Calculated properties

r²SCAN ΔSCF on r²SCAN+rVV10 geometries run on amorphous HfO2 with 6.7 F atoms/nm², surface Hf atom (bonded to 6 O, and to Cl of the adsorbate; 3.9 Å below the adsorbate-free surface's top heavy atom) beside intact adsorbed TiCl4, coverage 0.84 per nm² (remark: its lab check passed, but had no case like this; one small patch, and a learned potential made the glass; the surface is metastable, as it has a lower form; a bond of the surface opens; less sure for a transition metal in a compound) finished: Hf 4f7/2 CLS relative to the substrate component = 0.54 eV, initial-state contribution to the Hf 4f7/2 core-level shift relative to the substrate peak = 0.64 eV, ΔBE_final(Hf 4f7/2) vs. substrate peak = -0.10 eV
HSE run on low quartz (silicon(IV) oxide), (Ge_Si–K_i) defect complex, charge 0, spin 1/2, about C1 symmetry, nucleus: Si with 4 O at 1.60 to 1.65 Å, 3.3 Å from the atom with the most spin (remark: this charge is never the stable one; the isotropic part lacks core polarization) finished: isotropic hyperfine constant a(²⁹Si) = -5.11 MHz, b(²⁹Si) (A∥ = a + 2b) = -0.68 MHz